Simulation summary

[r2SCAN+rVV10] BaCrTe3 [No. 57]: density of states at the Fermi level with spin-orbit coupling = 0.21 per eV per atom
[r2SCAN+U] MnO11P3Sr2 [No. 14]: elastic stiffness C46 = 1.7 GPa
[r2SCAN meta-GGA] BaO5Y2Zn [No. 62]: shear elastic modulus = 67.9 GPa, E-modulus = 175 GPa, ν = 0.29, mass density = 6.14 g/cm3, bulk modulus (K) = 138 GPa, universal anisotropy index A^U = 0.67
[r2SCAN meta-GGA] CeGeIr [No. 62]: interband ε_2 at 0.5 eV = 57, interband ε_2 at 0.75 eV = 45, interband ε_2 at 1 eV = 34, interband ε_2 at 1.25 eV = 30, interband ε_2 at 1.5 eV = 26, interband ε_2 at 2 eV = 22